Crystal, Symmetry, expt., Theory, Result
perovskite NaSbO3, -, "NaSbO3 (ilmenite, R-3): band gap 3.6 eV", hybrid DFT (HSE06), calculated band-gap energy 3.0 eV
Ta3AlC2, "P6_3/mmc, hexagonal", -, "HSE06, intrinsic part, bands filled at 300 K", spin-Hall conductivity (SHC) at the HSE06 level -692 ħ/e S/cm; HSE06 intrinsic SHC for a spin current polarized along its flow direction 310 ħ/e S/cm
C14 Laves phase ScRe2, -, -, "r2SCAN, from the optical spectrum", free-carrier plasma frequency ωp 4.26 eV
Mg2HgZn2S5, "I-4m2, tetragonal", -, DFT (r2SCAN), volume per atom 22 Å^3/atom
Mo3Si4, "I4/mmm, tetragonal", -, DFT-PBEsol, ρ(300 K) 37 μΩ-cm
Ca2InSbN4, Pmn21, -, hybrid DFT (HSE06), "calculated smallest direct band-gap energy Eg,dir 2.07 eV; density 4.68 g/cm³; energy relative to the most stable decomposition products 179 meV atom⁻¹"
W3Al, "Pm-3n, cubic", -, DFT (r2SCAN), total magnetic moment per atom 0.0 μ_B/atom
Y5GaTe5, "C2/m, monoclinic", -, Boltzmann equation in r2SCAN, ratio of coherence conductivity κc to total lattice thermal conductivity κL at 300 K (BTE with the r2SCAN functional) 3.58 %; average phonon linewidth-to-frequency ratio at 300 K from the Boltzmann transport equation with r2SCAN 0.96 %